First-principles data

Within r2SCAN+rVV10, the (110) surface plane of tetragonal Cu₂MgSnTe₄ in I4̄, No. 82 (terminated by a half layer of Te, with Te and CuSn beneath, from the bulk band edges) is found to have an electron affinity χ of 4.82 eV.